Simulation summary

ordered Sn0.25Ge0.75Se0.75Te0.25 in Pm by DFT (PBE) (remark: doubtful: it includes the strain energy of another functional's geometry) -> formation energy -0.22 eV atom⁻¹
ordered AlP0.75As0.25 in Cm by PBE+D3(BJ) -> calculated band-gap energy 1.46 eV